| formula | symmetry | system | measured | functional | remark | surface formation energy [J/m^2] |
|---|---|---|---|---|---|---|
| HfZrRu4Si2 | P4/mmm | (112)-oriented surface | - | r²SCAN | - | 2.32 |
| Os2TaIn | Fm-3m | (331)-oriented surface | - | r²SCAN | - | 2.57 |
| B82-Zr2Al | P63/mmc | (11-20)-oriented surface | - | r²SCAN | - | 1.79 |
| Ta3Au2C2 | P-3m1 | (0001)-oriented surface | - | r²SCAN | - | 1.06 |
| α-VTeO4 | P21/c | (110)-oriented surface | - | r2SCAN+D4 | - | 0.62 |
| Cs2Rb2PdTe2Cl2 | Cmmm | (221)-oriented surface | - | r2SCAN+rVV10 | - | 0.33 |
| beta-NaFeO2-type magnesium silicon nitride | - | (110)-oriented surface | - | r2SCAN+rVV10 | may be polar | 2.61 |
| Zr15Ag2Hg2Sb | P42/m | (100)-oriented surface | - | r2SCAN+rVV10 | - | 1.98 |
| LiTi2TaN4 | Pmma | (010)-oriented surface | - | r²SCAN | - | 1.38 |
| SiB6CP6 | R3m | (0001)-oriented surface | - | r2SCAN+rVV10 | - | 2.59 |
| carborundum | R3m | (10-14)-oriented surface | SiC (hexagonal, P63mc): mean surface energy = 3 J/m² | r²SCAN | may be polar | 3.29 |
| Sc3ON2 | Immm | (150)-oriented surface | - | r²SCAN | - | 1.73 |